Computed values

CsTa3O6(SeO3)2 in P-3m1, single point on the r2SCAN geometry by r2SCAN with independent particles and HSE06's gap, where absorption reaches 1 per μm → calculated optical bandgap (Eg^opt) 4.66 eV
Ba2BiInS5 in Cmc21, after r2SCAN+rVV10 structural relaxation by r2SCAN+rVV10 with independent particles and HSE06's gap, where absorption reaches 1 per μm (remark: by direct transitions alone, 0.58 eV above the indirect gap) → calculated optical bandgap (Eg^opt) 2.86 eV [lab value: optical gap = 1.55 eV (powder, 298 K, diffuse reflectance)]